DFT results

1. Hf₀.₅Zr₀.₅O₂, polar orthorhombic phase (Pca21), (111) thin film under +2% biaxial strain, one quasirandom Hf₁₆Zr₁₆O₆₄ supercell: HSE06 on r2SCAN+rVV10 geometries (remark: not checked against measurements) calculated VBM–CBM gap 5.65 eV